Simulation summary

1. lanthanum yttrium indium oxide (LaY3In4O12) [No. 6]: LDA (remark: doubtful: it includes the strain energy of another functional's geometry) mixing enthalpy with respect to Pnma LaInO3 and Pnma YInO3 6.381 meV atom⁻¹